CoTiSn in P6₃/mmc, (10-10)-plane biaxial strain: +1% | PET-OMAD-S (machine-learned potential) | energy difference ΔE with respect to the unstrained lattice: 1.609 meV/atom | average in-plane normal stress (+ tensile, − compressive): 1.611 GPa